Simulation summary

Calculations on W2MoSi6 (space group C222) with GGA-PBEsol yield a bulk modulus of 231 GPa. With DFT-LDA, we obtain for Pb2ZrSnO6 (space group R3m) (+1.6% biaxial strain in the (0001) plane, other dimensions held) a mean distance to the nearest neighbour of 2.117 Å, a shortest distance from Pb to its first shell of neighbours of 2.418 Å and a longest distance from Pb to its first shell of neighbours of 2.450 Å. With GGA-PBEsol, we obtain for orthorhombic MgSiN2 (space group Pna21) (under biaxial strain of +3% in the (010) plane) a hole mass (harmonic mean over directions) of 1.488 m_e and a mean in-plane stress, positive in tension of 8.617 GPa. Calculations on Mg3P2 (space group P-3m1) with SevenNet-0 (machine-learned potential) yield an elastic constant C44 of 29.48 GPa, a Poisson's ratio (Hill average) of 0.314, a longitudinal speed of sound in a polycrystal of 6.807 km/s, a transverse speed of sound in a polycrystal of 3.545 km/s and an elastic Debye temperature of 437.7 K. With WC, we obtain for a sheet of CrSbS3 (-1.2% biaxial strain in its plane) a density of states within about 0.2 eV of the Fermi level of 0.395 states/eV per atom, a spin polarisation near the Fermi level of 93.67 %, a largest spin moment on one atom of 3.124 μB, an energy relative to the unstrained cell of 1.382 meV/atom and a mean in-plane stress, positive in tension of -0.857 N/m. Calculations on Ba2TiTaO6 (space group P4/mmm) with GGA-PBE yield a volume of 14 Å³ per atom. Calculations on CdZnF4 (space group I41/a) with GGA-PBE yield a calculated smallest direct gap of 3.403 eV. Calculations on LaLuO3 (space group P3m1) (ε = +1.6% along [0001], all other strain components zero) with HSE06@PBE yield a calculated smallest direct gap of 5.970 eV. Measurements on unstrained LaLuO3 (perovskite, Pnma) find an optical gap of 5.6 eV.